Calculations on orthorhombic YSc5Al2 (space group No. 38) with DFT-PBE yield a ρ_calc of 3.36 g/cm^3, a ΔE vs. competing phases of 26 meV atom⁻¹, a cohesive energy (E_coh) of 4.20 eV per atom and a DOS at the Fermi level of 1.49 per eV per atom.

Calculations on BaLa2Te4 (space group I-42d) (no spin) with r2SCAN+rVV10 yield a ρ_calc of 6.40 g/cm^3 and a cohesive energy (E_coh) of 4.92 eV per atom.

Calculations on trigonal Sr3ZnTa2O9 (strontium zinc tantalate) (space group No. 164) with DFT-r2SCAN yield a ρ_calc of 7.13 g/cm^3, a ΔE vs. competing phases of -11 meV atom⁻¹ and a cohesive energy (E_coh) of 6.32 eV per atom.

Calculations on monoclinic Na5Bi3O10 (space group No. 12) with DFT-r2SCAN yield a ρ_calc of 5.79 g/cm^3, a ΔE vs. competing phases of 58 meV atom⁻¹ and a cohesive energy (E_coh) of 3.59 eV per atom.